According to PBEsol+SOC, TiMnIrPt (Pmmm) has a magnetization M of 0.61 μB/atom.
According to HSE06+D3(BJ), CoO2 (R-3m, no. 166) has a magnetization M of 0.33 μB/atom.
According to optB88-vdW, Ti2Cu3Ni (Cmmm, no. 65) (same cell size and shape as Ti2Cu3Al) has a magnetization M of 0.27 μB/atom.
According to DFT (PBEsol), InFeGaF6 (C2) (spins up-up-down-down) has a magnetization M of 0.00 μB/atom.